CoPt2Al4 (P2/m) by DFT-PBEsol → energy of formation -0.82 eV per atom
Mg2AlIn3Te8 (C2) by DFT-HSE06 → energy of formation -0.63 eV per atom
Mg2Cd5S5Se2 (Cm) by revTPSS (remark: doubtful: it includes the strain energy of another functional's geometry) → energy of formation -0.81 eV per atom
Mo2SSe3 (Pmn21) by r2SCAN+rVV10+SOC → energy of formation -0.83 eV per atom
Lu2CAt2 (P-3m1) by PET-MAD-S 1.6 (machine-learned potential) (remark: doubtful: it includes the strain energy of another functional's geometry) → energy of formation -1.07 eV per atom
Zr6CO2 (P-31m) by DFT-HSE06 (remark: doubtful: it includes the strain energy of another functional's geometry) → energy of formation -1.47 eV per atom
MnSn4Te4Se (I4) by MACE-MPA-0 (machine-learned potential) → energy of formation -0.30 eV per atom
UNi3Pt2 (Imm2) by MACE-MPA-0 (machine-learned potential) → energy of formation -0.37 eV per atom
SrCaRuCuO6 (R3) by optB88-vdW (remark: doubtful: it includes the strain energy of another functional's geometry) → energy of formation -2.03 eV per atom
Er4Co4B3C (Fmmm) by MACE-MPA-0 (machine-learned potential) → energy of formation -0.17 eV per atom
LaPdSiGe (Amm2) by optB88-vdW (remark: doubtful: it includes the strain energy of another functional's geometry) → energy of formation -0.82 eV per atom
Sr2ZnSeO6 (Fm-3m) by DFT-HSE06 → energy of formation -1.87 eV per atom
Y6Ni2Li3CuAl6 (P-6) by optPBE-vdW (remark: doubtful: it includes the strain energy of another functional's geometry) → energy of formation -0.39 eV per atom
Ta3Mo2 (I4/mmm) by PET-MAD-S 1.6 (machine-learned potential) → energy of formation -0.20 eV per atom
CsRb4I5 (Immm) by DFT-r2SCAN → energy of formation -1.86 eV per atom
gamma-ZrH (P42/mmc) by r2SCAN+rVV10 (remark: doubtful: it includes the strain energy of another functional's geometry) → energy of formation -0.51 eV per atom
InAlSe2 (C2/c) by DFT-PBEsol → energy of formation -0.64 eV per atom
Zr3O2 (R-3c) by DFT-HSE06 (remark: doubtful: it includes the strain energy of another functional's geometry) → energy of formation -2.23 eV per atom
Sr4LiAg3Te4F4 (I-42m) by GAM (remark: doubtful: it includes the strain energy of another functional's geometry) → energy of formation -1.84 eV per atom
Cd2ZnSe3 (Imm2) by DFT-PBEsol → energy of formation -0.60 eV per atom
Ba2Mg6SiGe2 (Amm2) by SCAN+rVV10 (remark: doubtful: it includes the strain energy of another functional's geometry) → energy of formation -0.35 eV per atom
Al2In2SbTe3 (Imm2) by PET-MAD-S 1.6 (machine-learned potential) → energy of formation -0.27 eV per atom
Al2SiO5 (Cmcm) by MACE-MPA-0 (machine-learned potential) → energy of formation -3.00 eV per atom [measured: Al2SiO5 (sillimanite, Pnma): formation enthalpy = -2589.1 kJ/mol (298 K)]
NaLi3C4N4 (Pm) by DFT-PBEsol → energy of formation -0.19 eV per atom
Ti2NbAl9 (Immm) by DFT-r2SCAN → energy of formation -0.45 eV per atom
GaAl2P2As (I-4m2) by PET-OMat-S (machine-learned potential) → energy of formation -0.50 eV per atom
Li3AlGa2O6 (C2/m) by DFT-PBEsol → energy of formation -2.32 eV per atom
SnGe2Se2Te (P3m1) by WC (remark: doubtful: it includes the strain energy of another functional's geometry) → energy of formation -0.23 eV per atom
HfRe2S3Se2Te (Cm) by PET-OMAD-S (machine-learned potential) (remark: doubtful: it includes the strain energy of another functional's geometry) → energy of formation -0.62 eV per atom
Sn2Te3 (Pnma) by vdW-DF3-opt2 → energy of formation -0.17 eV per atom
TiTaO4 (P21/c) by DFT-PBEsol → energy of formation -2.93 eV per atom
NbPtCu4 (F-43m) by DFT-PBEsol → energy of formation -0.17 eV per atom